Computed values

crystal, space group, system, theory, computed band gap Eg [eV]
NbSi, I41/amd, -, r2SCAN, 0.0
Ni3Hg2O8, No. 12, -, r2SCAN+U, 0.7
Cs6K6Ge8Ta6Si4O45, No. 143, -, HSE06, 4.7
B2AsP, No. 33, -, HSE06 with spin-orbit coupling, 1.8
TaSi4N7, F-43m, -, HSE06, 3.0
AlBiB2O6, No. 15, -, r2SCAN, 4.0
AuCo7As16O48, No. 12, -, HSE06, 2.5
ThMg8Si7F48, No. 148, -, HSE06, 9.8
AlCsAs4, No. 62, -, HSE06, 0.8
VMg2O3, No. 164, -, r2SCAN+U, 2.5
PtCo3Ag3O8, No. 10, spin-restricted, r2SCAN+U+rVV10, 0.9
Hf23PaTlSi7O64, No. 1, -, HSE06, 4.8